Within r²SCAN, BaAl$_{4}$ (Cmcm) is found to have a spin polarization of the current (negative for minority spin) of 0.00 %, an ω$_{p}$,min over all directions of 1.90 eV, a ħω_p (largest principal component) of 3.29 eV, a ρ × λ of 49.0 10⁻¹⁶ Ω m², a (ρλ)_min (best transport axis) of 30.7 10⁻¹⁶ Ω m² and a resistivity × electron MFP, worst axis of 70.3 10⁻¹⁶ Ω m².

SnSb$_{2}$I$_{2}$ (P$\bar{3}$m1) was studied in r²SCAN, where its optical dielectric constant calculated with r2SCAN equals 9.28.

Pd$_{3}$Sn$_{2}$Ge (Pnma) was studied in r²SCAN, where its formation energy from the elements equals -0.45 eV/atom.

BeGa$_{2}$SiN$_{4}$ (Pc) was studied in r²SCAN, where its compression modulus equals 216 GPa.

ZnGaAlTeSe$_{3}$ (P1) was studied in r2SCAN+rVV10, where its mean atomic volume equals 25.4 Å3/atom.

Ge5SeS4 (C2/m) was studied in r²SCAN, where its compression modulus equals 54 GPa.

ι-Ce$_{7}$O$_{12}$ was studied in r²SCAN, where its compression modulus equals 146 GPa.

Tc$_{3}$Ge (C2/m) was studied in r²SCAN, where its crystal density equals 10.87 g/cc, its ΔE vs. competing phases equals 4 meV/atom, its energy of cohesion equals 5.75 eV/atom and its N(E$_{F}$) equals 0.59 per eV per atom.

Ca$_{3}$Lu$_{2}$Ge$_{5}$(301) surface (Pnma) was studied in r²SCAN, where its vacuum work function equals 2.74 eV.

Na$_{4}$Al$_{3}$Ge$_{3}$O$_{12}$(OH) sodalite (R3c) was studied in derived from HSE06, and from the study of self-trapping (r2SCAN, with the carrier's self-interaction removed), with any spin-orbit correction, where its calculated conduction band minimum relative to the small hole polaron level, with any spin-orbit correction to E$_{g}$ equals 2.14 eV.

chalcopyrite InGaP$_{2}$ was studied in r²SCAN, where its crystal density equals 4.48 g/cc, its ΔE vs. competing phases equals 12 meV/atom and its energy of cohesion equals 3.44 eV/atom.

Within r2SCAN+U, CeNi$_{16}$Si$_{7}$O$_{32}$ (P$\bar{4}$3m) is found to have a mean atomic volume of 9.7 Å3/atom.

Within HSE, NaAgCl$_{2}$ (R$\bar{3}$m) is found to have a calculated E$_{g}$ of 4.11 eV.

Within a search for surface states (r2SCAN), BeGeN2 (I-42d) (remark: may differ on a face or cut of like energy) is found to have a calculated part of the energy gap E$_{g}$ taken up by surface states of 1.31 eV, a calculated extent of occupied surface states into the band gap of 0.37 eV and a calculated energy depth to which empty surface states extend into the bandgap of 0.94 eV.

Within r2SCAN+rVV10, Sc$_{2}$O(0001) surface (P$\bar{3}$m1) is found to have a surface energy of 1.64 J/m^2.

Ta$_{4}$MoFe (P4/mmm) was studied in r²SCAN, where its formation energy from the elements equals -0.10 eV/atom.

Within r²SCAN, Ni$_{3}$Ga$_{2}$Si$_{3}$ (R$\bar{3}$m) is found to have a compression modulus of 162 GPa.

Within HSE, LaInN$_{2}$ (R$\bar{3}$m) is found to have a calculated E$_{g}$ of 1.95 eV.

Within r2SCAN+rVV10, Mg$_{4}$Zn$_{2}$As$_{2}$Te$_{3}$ (P6$_{3}$/mmc) is found to have a crystal density of 5.08 g/cc, a ΔE vs. competing phases of 19 meV/atom and an energy of cohesion of 2.94 eV/atom.

Ag$_{2}$SiAs$_{2}$ (I$\bar{4}$2d) was studied in r2SCAN+rVV10, where its mean atomic volume equals 20.3 Å3/atom.

Zr$_{6}$Pd$_{7}$Sn$_{10}$ (C222) was studied in r²SCAN, where its formation energy from the elements equals -0.69 eV/atom.

Within r²SCAN, the (112) surface of NdGaO3 (Pnma) (remark: 4f levels left out) is found to have a VBM depth below vacuum of 6.54 eV.

perovskite YTiO$_{3}$(100) surface (Pnma) was studied in r2SCAN+U, where its cation-site CO adsorption energy equals -1.07 eV.

Within GGA-PBEsol, KSiTe$_{2}$ (P$\bar{4}$2$_{1}$c) is found to have an elastic shear modulus of 5 GPa and a modulus of elasticity of 12 GPa.